{"compound": "normal Si–Si bond carrying an added O atom close to the Si(001)/Si4O5N2 interface", "system": "0.1 Å into the amorphous Si4O5N2 from interface 2", "method": "HSE06", "remark": "one site in one model", "spin-only total magnetic moment of the supercell, charge state +2 [Bohr magnetons]": 0.00, "distance from the O atom to its nearest bonded neighbor, Si, in the +2 charge state [angstrom]": 1.743, "IAO-based partial atomic charge on O at total charge +2 [e]": -0.82}
{"compound": "C_Si near the SiO2/4H-SiC heterointerface, model 3 with both polar faces", "system": "5.1 Å into the amorphous SiO2 from interface 1, the Si face, (0001), of 4H-SiC against SiO2, at a site bonded to 4 O", "method": "HSE06", "remark": "one site in one model", "spin-only total magnetic moment of the supercell, charge state 0 [Bohr magnetons]": 0.00, "distance from the C atom to its nearest bonded neighbor, O, in the 0 charge state [angstrom]": 1.394, "IAO-based partial atomic charge on C at total charge 0 [e]": 0.81}